| Formula | Case | Functional | Remark | Result |
|---|---|---|---|---|
| a-GaZnO (Ga:Zn = 1:5) | Ga atom (neighbours O at 1.81, 1.84, 1.86 and 1.89 Å; nearest metal Zn at 2.83 Å; 3.3 Å from the defect) at interstitial H (charge 0; as H on metal; nearest metals Zn at 1.6 Å, Zn at 1.7 Å, Zn at 2.6 Å, Zn at 2.7 Å and Ga at 3.3 Å) | r²SCAN | a learned potential made the glass; the structure isn't a minimum in HSE06; this form is never the stable one in HSE06 | site-projected s spin magnetisation (PAW sphere) -0.001 electrons; p spin population ρp inside the atom's PAW sphere -0.001 electrons; d-orbital spin population in the atom's PAW sphere 0.001 electrons |
| a-InZnO (In:Zn = 1:1) | In atom (neighbours O at 2.12, 2.13, 2.20 and 2.21 Å; nearest metal Zn at 3.02 Å; 1.86 Å from the defect) with the most spin in its sphere at an O vacancy (charge +1; the missing O was bonded to 2 In and 1 Zn; nearest metals In at 1.9 Å, In at 2.0 Å, Zn at 2.1 Å, Zn at 3.4 Å and Zn at 3.4 Å) | HSE06 on r2SCAN geometries | a learned potential made the glass; it may ionize in a larger cell; this form is never the stable one in HSE06 | site-projected s spin magnetisation (PAW sphere) 0.114 electrons; p spin population ρp inside the atom's PAW sphere 0.069 electrons; d-orbital spin population in the atom's PAW sphere 0.004 electrons |
| amorphous In-Ga oxide (In:Ga = 1:1) | O atom (neighbours Ga at 1.83 Å (which has 3 O), In at 2.35 Å (7 O), In at 2.38 Å (7 O), In at 2.45 Å (6 O); 2.94 Å from the defect) at an O vacancy (charge +1; the missing O was bonded to 1 In and 2 Ga; nearest metals Ga at 1.7 Å, Ga at 1.8 Å, In at 2.5 Å, In at 3.5 Å and In at 3.8 Å) | r²SCAN | a learned potential made the glass; this form is never the stable one in HSE06 | site-projected s spin magnetisation (PAW sphere) 0.005 electrons; p spin population ρp inside the atom's PAW sphere 0.115 electrons |
| glassy InGaZnO4 | In atom (neighbours O at 2.16, 2.17, 2.19, 2.20, 2.29 and 2.33 Å; nearest metal Zn at 3.04 Å; 5.35 Å from the defect) at an O vacancy (charge +1; the missing O was bonded to 2 In and 1 Zn; nearest metals In at 1.9 Å, In at 1.9 Å, Zn at 2.9 Å, Zn at 3.4 Å and Ga at 3.6 Å) | r²SCAN | a learned potential made the glass; this form is never the stable one in HSE06 | site-projected s spin magnetisation (PAW sphere) 0.001 electrons; p spin population ρp inside the atom's PAW sphere 0.000 electrons; d-orbital spin population in the atom's PAW sphere 0.000 electrons |
| amorphous In-Ga-Zn-O (In:Ga:Zn = 1:3:2) | Ga atom (neighbours O at 1.78, 1.84, 1.84 and 1.95 Å; nearest metal Zn at 2.95 Å; 4.88 Å from the defect) at an O vacancy (charge +1; the missing O was bonded to 1 In and 2 Ga; nearest metals Ga at 1.8 Å, Ga at 1.9 Å, In at 2.7 Å, Zn at 3.4 Å and In at 3.5 Å) | HSE06 on r2SCAN geometries | a learned potential made the glass; this form is never the stable one in HSE06 | site-projected s spin magnetisation (PAW sphere) 0.001 electrons; p spin population ρp inside the atom's PAW sphere 0.003 electrons; d-orbital spin population in the atom's PAW sphere 0.002 electrons |
| amorphous In-Ga-Zn-O (In:Ga:Zn = 1:3:6) | O atom (neighbours Ga at 1.85 Å (which has 4 O), Zn at 1.89 Å (3 O), Zn at 1.99 Å (4 O); 3.27 Å from the defect) at an O vacancy (charge +1; the missing O was bonded to 4 Zn; nearest metals Zn at 1.9 Å, Zn at 2.0 Å, Zn at 2.8 Å, Zn at 2.9 Å and Zn at 3.2 Å) | HSE06 on r2SCAN geometries | a learned potential made the glass; this form is never the stable one in HSE06 | site-projected s spin magnetisation (PAW sphere) 0.004 electrons; p spin population ρp inside the atom's PAW sphere 0.028 electrons |
| a-GaZnO (Ga:Zn = 1:2) | Zn atom (neighbours O at 1.94, 1.95, 1.98 and 2.04 Å; nearest metal Zn at 2.76 Å; 2.41 Å from the defect) at interstitial H (charge 0; as H on metal; nearest metals Zn at 1.8 Å, Zn at 2.3 Å, Zn at 2.4 Å, Ga at 2.7 Å and Ga at 2.8 Å) | LAK on r2SCAN geometries | a learned potential made the glass; the structure isn't a minimum in HSE06; this form is never the stable one in HSE06 | site-projected s spin magnetisation (PAW sphere) -0.002 electrons; p spin population ρp inside the atom's PAW sphere -0.002 electrons; d-orbital spin population in the atom's PAW sphere 0.007 electrons |
| glassy Ga2O3 | O atom (neighbours Ga at 1.86 Å (which has 4 O), Ga at 1.89 Å (3 O), Ga at 1.90 Å (5 O); 2.91 Å from the defect) at an O vacancy holding one H (charge 0; as H on metal; the missing O was bonded to 3 Ga; nearest metals Ga at 1.7 Å, Ga at 1.8 Å, Ga at 1.9 Å, Ga at 3.3 Å and Ga at 3.3 Å) | HSE06 on r2SCAN geometries | a learned potential made the glass; this form is never the stable one in HSE06 | site-projected s spin magnetisation (PAW sphere) 0.006 electrons; p spin population ρp inside the atom's PAW sphere 0.041 electrons |
| amorphous In-Ga-Zn-O (In:Ga:Zn = 1:1:2) | O atom (neighbours Ga at 1.78 Å (which has 3 O), Zn at 1.90 Å (4 O), In at 2.10 Å (5 O); 2.86 Å from the defect) at an O vacancy (charge +1; the missing O was bonded to 1 In and 2 Ga; nearest metals Ga at 1.8 Å, Ga at 1.8 Å, In at 2.3 Å, Zn at 3.1 Å and Ga at 3.4 Å) | LAK on r2SCAN geometries | a learned potential made the glass; this form is never the stable one in HSE06 | site-projected s spin magnetisation (PAW sphere) 0.003 electrons; p spin population ρp inside the atom's PAW sphere 0.048 electrons |
| amorphous In-Ga-Zn-O (In:Ga:Zn = 1:2:1) | In atom (neighbours O at 2.06, 2.11, 2.21, 2.22, 2.26 and 2.42 Å; nearest metal Ga at 3.09 Å; 4.48 Å from the defect) at an O vacancy (charge +1; the missing O was bonded to 1 In and 2 Ga; nearest metals Ga at 1.7 Å, In at 1.8 Å, Ga at 2.8 Å, Zn at 3.3 Å and Ga at 3.4 Å) | HSE06 on r2SCAN geometries | a learned potential made the glass; this form is never the stable one in HSE06 | site-projected s spin magnetisation (PAW sphere) 0.001 electrons; p spin population ρp inside the atom's PAW sphere 0.000 electrons; d-orbital spin population in the atom's PAW sphere 0.000 electrons |
| amorphous In-Ga-Zn-O (In:Ga:Zn = 3:1:1) | In atom (neighbours O at 2.03, 2.03, 2.07 and 2.29 Å; nearest metal Ga at 3.23 Å; 2.6 Å from the defect) at an O vacancy (charge +1; the missing O was bonded to 2 In and 1 Ga; nearest metals Ga at 1.9 Å, In at 2.2 Å, In at 2.6 Å, In at 3.5 Å and In at 3.7 Å) | r²SCAN | a learned potential made the glass; it may ionize in a larger cell; this form is never the stable one in HSE06 | site-projected s spin magnetisation (PAW sphere) 0.007 electrons; p spin population ρp inside the atom's PAW sphere 0.001 electrons; d-orbital spin population in the atom's PAW sphere 0.000 electrons |
| amorphous In-Ga-Zn-O (In:Ga:Zn = 2:1:3) | In atom (neighbours O at 2.10, 2.12, 2.17, 2.23, 2.26 and 2.35 Å; nearest metal In at 3.21 Å; 3.12 Å from the defect) at interstitial H (charge 0; as H on metal; nearest metals Zn at 1.8 Å, Zn at 1.9 Å, Zn at 2.6 Å, Ga at 2.6 Å and Zn at 3.0 Å) | r²SCAN | a learned potential made the glass; the structure isn't a minimum in HSE06; this form is never the stable one in HSE06 | site-projected s spin magnetisation (PAW sphere) -0.001 electrons; p spin population ρp inside the atom's PAW sphere -0.001 electrons; d-orbital spin population in the atom's PAW sphere 0.000 electrons |
| a-InGaO (In:Ga = 1:2) | Ga atom (neighbours O at 1.84, 1.85 and 1.87 Å; nearest metal Ga at 2.75 Å; 1.77 Å from the defect) with the most spin in its sphere at an O vacancy (charge +1; the missing O was bonded to 2 In and 2 Ga; nearest metals Ga at 1.8 Å, In at 2.1 Å, In at 2.2 Å, Ga at 2.5 Å and Ga at 3.8 Å) | r²SCAN | a learned potential made the glass; this form is never the stable one in HSE06 | site-projected s spin magnetisation (PAW sphere) 0.078 electrons; p spin population ρp inside the atom's PAW sphere 0.093 electrons; d-orbital spin population in the atom's PAW sphere 0.013 electrons |
| a-GaZnO (Ga:Zn = 2:1) | O atom (neighbours Ga at 1.83 Å (which has 5 O), Ga at 1.83 Å (3 O), Zn at 1.97 Å (3 O); 2.46 Å from the defect) at an O vacancy holding two H (charge +1; as two H on metals; the missing O was bonded to 2 Ga and 1 Zn; nearest metals Zn at 1.8 Å, Ga at 1.9 Å, Ga at 2.2 Å, Ga at 3.0 Å and Ga at 3.3 Å) | LAK on r2SCAN geometries | a learned potential made the glass; the structure isn't a minimum in HSE06; this form is never the stable one in HSE06 | site-projected s spin magnetisation (PAW sphere) 0.003 electrons; p spin population ρp inside the atom's PAW sphere 0.044 electrons |
| a-GaZnO (Ga:Zn = 1:1) | O atom (neighbours Ga at 1.83 Å (which has 3 O), Ga at 1.85 Å (4 O), Zn at 2.04 Å (4 O); 3.05 Å from the defect) at an O vacancy holding one H (charge 0; as H on metal; the missing O was bonded to 2 Ga and 1 Zn; nearest metals Ga at 1.8 Å, Ga at 2.0 Å, Zn at 2.4 Å, Ga at 3.6 Å and Ga at 3.7 Å) | LAK on r2SCAN geometries | a learned potential made the glass; this form is never the stable one in HSE06 | site-projected s spin magnetisation (PAW sphere) 0.004 electrons; p spin population ρp inside the atom's PAW sphere 0.051 electrons |
| a-InZnO (In:Zn = 5:1) | In atom (neighbours O at 2.07, 2.11, 2.11, 2.18, 2.40 and 2.44 Å; nearest metal In at 3.12 Å; 4.98 Å from the defect) at an O vacancy holding one H (charge 0; as H on metal; the missing O was bonded to 3 In and 1 Zn; nearest metals Zn at 2.1 Å, In at 2.1 Å, In at 2.2 Å, In at 2.4 Å and In at 3.4 Å) | HSE06 on r2SCAN geometries | a learned potential made the glass; it may ionize in a larger cell; this form is never the stable one in HSE06 | site-projected s spin magnetisation (PAW sphere) 0.002 electrons; p spin population ρp inside the atom's PAW sphere 0.001 electrons; d-orbital spin population in the atom's PAW sphere 0.000 electrons |
| amorphous In-Ga-Zn-O (In:Ga:Zn = 4:1:1) | O atom (neighbours In at 2.11 Å (which has 4 O), In at 2.11 Å (5 O), In at 2.24 Å (5 O); 2.19 Å from the defect) at an O vacancy holding one H (charge 0; as H on metal; the missing O was bonded to 2 In, 1 Ga and 1 Zn; nearest metals Zn at 1.9 Å, In at 1.9 Å, Zn at 2.7 Å, In at 2.7 Å and In at 3.5 Å) | LAK on r2SCAN geometries | a learned potential made the glass; it may ionize in a larger cell; this form is never the stable one in HSE06 | site-projected s spin magnetisation (PAW sphere) 0.007 electrons; p spin population ρp inside the atom's PAW sphere 0.095 electrons |
| a-GaZnO (Ga:Zn = 5:1) | Ga atom (neighbours O at 1.83, 1.84 and 1.92 Å; H at 1.55 Å; nearest metal Ga at 3.03 Å; 1.55 Å from the defect) at an O vacancy holding one H (charge 0; as H on metal; the missing O was bonded to 3 Ga; nearest metals Ga at 1.9 Å, Ga at 1.9 Å, Ga at 2.0 Å, Ga at 3.6 Å and Zn at 3.7 Å) | r²SCAN | a learned potential made the glass; this form is never the stable one in HSE06 | site-projected s spin magnetisation (PAW sphere) 0.010 electrons; p spin population ρp inside the atom's PAW sphere 0.014 electrons; d-orbital spin population in the atom's PAW sphere 0.007 electrons |
| amorphous In-Ga-Zn-O (In:Ga:Zn = 5:1:6) | In atom (neighbours O at 2.06, 2.12, 2.15, 2.17, 2.17 and 2.27 Å; nearest metal In at 3.11 Å; 3.91 Å from the defect) at an O vacancy (charge +1; the missing O was bonded to 1 In and 3 Zn; nearest metals Zn at 1.8 Å, In at 2.0 Å, Zn at 2.5 Å, Zn at 2.8 Å and Zn at 3.7 Å) | HSE06 on r2SCAN geometries | a learned potential made the glass; it may ionize in a larger cell; this form is never the stable one in HSE06 | site-projected s spin magnetisation (PAW sphere) 0.001 electrons; p spin population ρp inside the atom's PAW sphere 0.001 electrons; d-orbital spin population in the atom's PAW sphere 0.001 electrons |
| amorphous In-Ga-Zn-O (In:Ga:Zn = 2:1:1) | Ga atom (neighbours O at 1.83, 1.87, 1.87 and 1.92 Å; nearest metal In at 2.94 Å; 2.84 Å from the defect) at an O vacancy holding two H (charge +1; as two H on metals; the missing O was bonded to 1 In, 1 Ga and 1 Zn; nearest metals Zn at 1.7 Å, Ga at 2.0 Å, In at 2.3 Å, Ga at 2.8 Å and Zn at 3.6 Å) | HSE06 on r2SCAN geometries | a learned potential made the glass; the structure isn't a minimum in HSE06; this form is never the stable one in HSE06 | site-projected s spin magnetisation (PAW sphere) -0.001 electrons; p spin population ρp inside the atom's PAW sphere -0.002 electrons; d-orbital spin population in the atom's PAW sphere 0.001 electrons |
| a-InGaO (In:Ga = 3:1) | In atom (neighbours O at 2.17, 2.24, 2.24, 2.24 and 2.31 Å; nearest metal Ga at 2.96 Å; 1.95 Å from the defect) with the most spin in its sphere at an O vacancy holding one H (charge 0; as H on metal; the missing O was bonded to 4 In; nearest metals In at 1.9 Å, In at 2.0 Å, In at 2.4 Å, In at 3.8 Å and In at 3.8 Å) | LAK on r2SCAN geometries | a learned potential made the glass; it may ionize in a larger cell; this form is never the stable one in HSE06 | site-projected s spin magnetisation (PAW sphere) 0.141 electrons; p spin population ρp inside the atom's PAW sphere 0.068 electrons; d-orbital spin population in the atom's PAW sphere 0.003 electrons |
| amorphous In-Ga-Zn-O (In:Ga:Zn = 1:4:1) | H atom (neighbours Ga at 1.70 Å (which has 4 O), Zn at 1.81 Å (3 O); nearest O at 2.53 and 2.58 Å) at an O vacancy holding one H (charge 0; as H on metal; the missing O was bonded to 2 Ga and 1 Zn; nearest metals Ga at 1.8 Å, Ga at 2.0 Å, Zn at 2.1 Å, Ga at 2.9 Å and Ga at 3.6 Å) | LAK on r2SCAN geometries | a learned potential made the glass; it may ionize in a larger cell; this form is never the stable one in HSE06 | site-projected s spin magnetisation (PAW sphere) 0.028 electrons |
| a-InZnO (In:Zn = 1:3) | Zn atom (neighbours O at 1.94, 1.96 and 1.98 Å; nearest metal Zn at 2.93 Å; 1.8 Å from the defect) with the most spin in its sphere at an O vacancy (charge +1; the missing O was bonded to 1 In and 3 Zn; nearest metals Zn at 1.8 Å, Zn at 2.0 Å, Zn at 2.4 Å, In at 2.6 Å and Zn at 3.1 Å) | LAK on r2SCAN geometries | a learned potential made the glass; it may ionize in a larger cell; this form is never the stable one in HSE06 | site-projected s spin magnetisation (PAW sphere) 0.044 electrons; p spin population ρp inside the atom's PAW sphere 0.040 electrons; d-orbital spin population in the atom's PAW sphere 0.004 electrons |
| a-InZnO (In:Zn = 2:1) | In atom (neighbours O at 2.06, 2.08, 2.10, 2.19 and 2.23 Å; nearest metal Zn at 3.20 Å; 4.65 Å from the defect) at an O vacancy (charge +1; the missing O was bonded to 1 In and 3 Zn; nearest metals Zn at 1.9 Å, Zn at 2.4 Å, In at 2.4 Å, Zn at 2.5 Å and In at 3.3 Å) | r²SCAN | a learned potential made the glass; this form is never the stable one in HSE06 | site-projected s spin magnetisation (PAW sphere) -0.001 electrons; p spin population ρp inside the atom's PAW sphere -0.002 electrons; d-orbital spin population in the atom's PAW sphere 0.000 electrons |